Computed values

1. In-Zn-O in the amorphous phase (In:Zn at. ratio 5:1), O atom (bonded to 3 In and 1 Zn; 3.86 Å from the defect) at an O vacancy (charge +2; the missing O was bonded to 4 In; nearest metals In at 2.3 Å, In at 2.7 Å, In at 2.7 Å, In at 2.8 Å and In at 3.4 Å): LAK on r2SCAN geometries (remark: such values missed their lab check; a learned potential made the glass) nuclear quadrupole coupling constant C_Q of ¹⁷O 2.38 MHz
2. AlN, O<sub>N</sub>-Ge<sub>Al</sub> associate, charge -1, spin 1/2, about C1 symmetry, nucleus: Al with 4 N at 1.87 to 1.90 Å, 5.04 Å from the atom with the most spin: PBEsol on HSE06 geometries (remark: this charge is never the stable one) aluminum-27 nuclear quadrupole coupling eQV_zz/h 2.55 MHz, atomic spin population (Voronoi partitioning) 0.006 electrons
3. LiTaO<sub>3</sub> in R3c, cleavage fracture on (10-11) planes, LiNbO<sub>3</sub>-type, stepped cleavage surface, 5.47 × 9.09 Å in-plane cell at an inter-axis angle of 86°: PBEsol on rescaled r2SCAN geometries (remark: not checked against measurements; may depend on the slab's thickness; the slab may have begun to change phase, so it may depend on the thickness) Griffith work of fracture after relaxation (both fracture surfaces together, lowest-energy structure identified by r2SCAN) 2.63 J/m²
4. Ca-substituted polar orthorhombic HfO<sub>2</sub> with Ca on 6.25% of cation sites and 3.12% of the O sites vacant to compensate it, film orientation (001), biaxial strain +2%, one Hf<sub>30</sub>Ca<sub>2</sub>O<sub>62</sub> SQS, switching path: uniform, via Pbcm, oxygen through the cation planes: r2SCAN+rVV10 average displacement of the anions with respect to the cations 0.722 Å, path-averaged dynamical charge of the anion -2.05 e
5. Ga-Zn-O in the amorphous phase (Ga:Zn at. ratio 5:1), O atom (bonded to 2 Ga and 1 Zn; 2.86 Å from the defect) at an O vacancy (charge 0; the missing O was bonded to 3 Ga; nearest metals Ga at 1.5 Å, Ga at 1.6 Å, Ga at 2.1 Å, Ga at 3.6 Å and Ga at 3.7 Å): DFT (r2SCAN) (remark: not checked against measurements; a learned potential made the glass; with the core hole its sign may differ) initial-state O 1s core-level binding energy shift relative to the O average in the defect-free film -0.27 eV, initial-state O 1s core-level binding energy shift relative to the same atom in the defect-free structure -0.02 eV
6. ZnO, N<sub>O</sub>-Ag<sub>Zn</sub> associate, charge +2, spin 1, about Cs symmetry, nucleus: Ag with 1 N at 2.13 Å and 2 O at 2.25 Å, part of the defect, 2.13 Å from the atom with the most spin: r2SCAN on HSE06 geometries (remark: transition-metal guests' couplings missed their lab check; the orbital term is left out, and may be large) Fermi contact term a for ¹⁰⁷Ag -59.9 MHz, anisotropic ¹⁰⁷Ag hyperfine constant b (A<sub>∥</sub> = a + 2b) -5.72 MHz
7. 4H-SiC, Ti<sub>Si</sub>-Cl<sub>C</sub> associate, 4H polytype, charge +1, spin 1, on the quasi-cubic site of C and the quasi-cubic site of Si, about Cs symmetry, nucleus: Si with 4 C at 1.87 to 1.90 Å, 4.8 Å from the atom with the most spin, mean of 2 alike: PBEsol on HSE06 geometries (remark: the ground state is unsure) atomic spin population (Voronoi partitioning) 0.021 electrons
8. clean W(110) surface, surface W atom (bonded to 10 W, and to 2 Cl of the adsorbate; 0.1 Å above the adsorbate-free surface's top heavy atom) beside reacted InCl3 (split into In (on W) and 3 × Cl (on W)), adsorbate coverage of 0.88 per nm²: r2SCAN on r2SCAN+rVV10 geometries (remark: other products may be lower) Bader charge on W in the ground state 0.23 e, atoms-in-molecules (AIM) charge on W with the core vacancy present and its charge counted -0.31 e
9. O vacancy near the amorphous SiO<sub>2</sub>/β-Ga<sub>2</sub>O<sub>3</sub>(010) interface, mixed Ga/Si coordination (2 Ga, 1 Si), 0.4 Å inside a-SiO<sub>2</sub> from interface 1: TASK (remark: one site in one model; shallow levels aren't counted) ground-state charge q at the p-type limit (E<sub>F</sub> = VBM) of β-Ga<sub>2</sub>O<sub>3</sub> 2 e, stable charge state at E<sub>F</sub> = CBM of β-Ga<sub>2</sub>O<sub>3</sub> 0.00 e
10. low-density amorphous SiO<sub>2</sub> with a single Ga interstitial, q = +1, midgap Fermi level, mean over the most stable site in each supercell: HSE06 on r2SCAN geometries (remark: not checked against measurements; the glass is a bond-switching model) solution energy relative to a free Ga atom -1.98 eV
11. non-crystalline TiO<sub>2</sub>, reaction Ti-O + H2S → Ti-SH + H-O of one molecule with one Ti-O bond, in the pre-reaction complex at one representative 1.96 Å Ti–O bond, attacked Ti coordinated by 6 O, leaving O by 3 Ti at 99° and 102° to that bond: r2SCAN+rVV10 (remark: a learned potential made the glass; other bonds change too) Ti–O distance (attacked atom to leaving atom) 2.03 Å, distance between the attacked Ti and the S of the molecule 2.57 Å, separation between the incoming molecule's S and the transferred H 1.34 Å, distance of the transferred hydrogen atom from the leaving oxygen atom 3.71 Å
12. Sc- and Cl-doped o-ZrO<sub>2</sub> (Pca2₁), Sc on 6.25% of cation sites and Cl on 3.12% of anion sites, stress-free, single Zr<sub>30</sub>Sc<sub>2</sub>O<sub>62</sub>Cl<sub>2</sub> special quasirandom structure, lowest-barrier path found without constraints for polarization reversal in 32 formula units: DFT-PBEsol (remark: not checked against measurements) polarization switching barrier 39.1 meV per formula unit
13. P-site vacancy with O added, near the interface of Al<sub>2</sub>O<sub>3</sub> on InP(001) terminated by In, 2.0 Å beneath interface 1 in InP, upper cation-terminated (001) InP–Al<sub>2</sub>O<sub>3</sub> interface: TASK (remark: one site in one model; shallow levels aren't counted; includes a wider rearrangement of the stack) equilibrium trap charge state with the Fermi level at E<sub>v</sub> of InP 1 e, stable charge q at the InP conduction-band edge Fermi level position -1 e
14. Ga-Zn-O in the amorphous phase (Ga:Zn at. ratio 1:5), O atom (neighbours Ga at 1.86 Å (which has 4 O), Zn at 2.00 Å (4 O), Zn at 2.01 Å (2 O), Zn at 2.31 Å (4 O); 2.87 Å from the defect) at an O vacancy with one H 2.3 Å away (charge -1; as H on metal; the missing O was bonded to 1 Ga and 3 Zn; the metals nearest to the vacant site are Zn at 1.3 Å, Ga at 1.5 Å, Zn at 2.0 Å, Zn at 2.4 Å and Zn at 3.5 Å): DFT (r2SCAN) (remark: such values missed their lab check; a learned potential made the glass; metals trap two of the electrons, and in HSE06 such forms are almost never as stable as charge +1) nuclear quadrupole coupling constant C_Q of ¹⁷O -3.37 MHz, η<sub>Q</sub> 0.83
15. (0001) facet of LaF<sub>3</sub>, ligand transfer F* + Ga(CH3)3 → CH3* + GaF(CH3)2, which hands CH3 to a top La atom (originally bonded to 9 F), 1.33 nm^2 surface supercell: r2SCAN+rVV10 (remark: this method missed its lab check on barriers; a higher saddle may lie on the way; a lower path may exist) activation barrier relative to the adsorbed state 1.74 eV, transition state energy with respect to the separated reactants 0.66 eV, reverse barrier from the adsorbed products 0.11 eV
16. amorphous Ga-Zn oxide (Ga:Zn = 1:1), O atom (bonded to 2 Ga and 1 Zn; 2.29 Å from the defect) at an O vacancy holding one H (charge +1; as H on metal; the missing O was bonded to 1 Ga and 3 Zn; nearest metals Zn at 1.7 Å, Zn at 2.0 Å, Ga at 2.1 Å, Zn at 2.9 Å and Ga at 3.4 Å): DFT (r2SCAN) (remark: such values missed their lab check; a learned potential made the glass) nuclear quadrupole coupling constant C_Q of ¹⁷O 4.72 MHz, η<sub>Q</sub> 0.67